Calculated properties

compound, symmetry, system, functional, result, expt.
Nb2MoZn, "P4/mmm, #123", -1.5% uniaxial strain parallel to [110], PET-OMat-S (machine-learned potential), minimum optical phonon frequency ω_min at the Γ point (imaginary modes negative) 120.6 cm-1, -
Rb2TlPO4, "Imm2, #44", -, MACE-MPA-0 (machine-learned potential), minimum optical phonon frequency ω_min at the Γ point (imaginary modes negative) 18.15 cm-1, -
rock-salt calcium oxide, "Fm-3m, #225", +0.8% biaxial strain parallel to (111), r2SCAN, minimum optical phonon frequency ω_min at the Γ point (imaginary modes negative) 274.8 cm-1; mean clamped-ion dielectric constant 3.518; long-wavelength refractive index n∞ averaged over polarisation directions 1.876; extraordinary minus ordinary refractive index -0.006, "unstrained CaO (NaCl type, Fm-3m): electronic permittivity = 3.28; unstrained CaO (cubic, Fm-3m): refractive index = 1.838 (at 589 nm, 298 K)"
AlGa3P2As2, P3m1, at 4 GPa, r2SCAN, minimum optical phonon frequency ω_min at the Γ point (imaginary modes negative) 54.41 cm-1, -
Cd6S5Se, P-3m1, -, MACE-MPA-0 (machine-learned potential), minimum optical phonon frequency ω_min at the Γ point (imaginary modes negative) 35.52 cm-1, -
RbNa2YCl6, R3, -, PBEsol, minimum optical phonon frequency ω_min at the Γ point (imaginary modes negative) 47.94 cm-1; mean clamped-ion dielectric constant 2.634; long-wavelength refractive index n∞ averaged over polarisation directions 1.623; extraordinary minus ordinary refractive index -0.002, -
B2 PdIn, -, +1.6% uniaxial strain parallel to [110], SevenNet-l3i5 (machine-learned potential), minimum optical phonon frequency ω_min at the Γ point (imaginary modes negative) 121.4 cm-1, -
CdNi2AuN, "P4/mmm, #123", -, PBEsol, minimum optical phonon frequency ω_min at the Γ point (imaginary modes negative) 18.88 cm-1, -
Lu3TaO7, "C222_1, #20", at the lattice parameters of La3TaO7, PBEsol, minimum optical phonon frequency ω_min at the Γ point (imaginary modes negative) -84.88 cm-1; mean clamped-ion dielectric constant 4.517; long-wavelength refractive index n∞ averaged over polarisation directions 2.125, -
YGaAlN3, "P6_3mc, #186", -, PBEsol, "minimum optical phonon frequency ω_min at the Γ point (imaginary modes negative) 22.64 cm-1; mean clamped-ion dielectric constant 6.421; isotropic average of the lattice thermal conductivity tensor at room temperature 30.79 W/m-K; κL (⊥ c, 300 K) 40.37 W/m-K; c-axis lattice thermal conductivity at room temperature 11.64 W/m-K; average lattice thermal conductivity of the isotopically pure crystal at room temperature 31.37 W/m-K", -
NiCu2, "P-3m1, #164", +0.75% uniaxial strain parallel to [11-20], PBEsol, minimum optical phonon frequency ω_min at the Γ point (imaginary modes negative) 109.1 cm-1, -
BeCuGaSe3, Cm, -, r2SCAN, minimum optical phonon frequency ω_min at the Γ point (imaginary modes negative) 69.94 cm-1, -
germanium ditelluride, "P2_1/c, #14", at a pressure of 1.5 GPa, rVV10, minimum optical phonon frequency ω_min at the Γ point (imaginary modes negative) 20.83 cm-1, -
Ba2AgAu4Sb3, P-4m2, -, PET-OMAD-S (machine-learned potential), minimum optical phonon frequency ω_min at the Γ point (imaginary modes negative) -40.18 cm-1, -
SrPdP, "P6_3/mmc, #194", -, r2SCAN, minimum optical phonon frequency ω_min at the Γ point (imaginary modes negative) 74.04 cm-1, -
Sc6Sn2C, "Fm-3m, #225", -, HSE12, minimum optical phonon frequency ω_min at the Γ point (imaginary modes negative) 109.4 cm-1, -